Simulation summary

a free-standing (101) film of 6 cation layers cut from rutile (P42/mnm) GeO2, 2×1 cell, with 6 H2O taken up on each face per 46 Å² cell | r2SCAN+rVV10 (remark: not checked against measurements) | ΔE vs. bulk rutile (P42/mnm) + free H2O at 0 K -214.9 meV per cation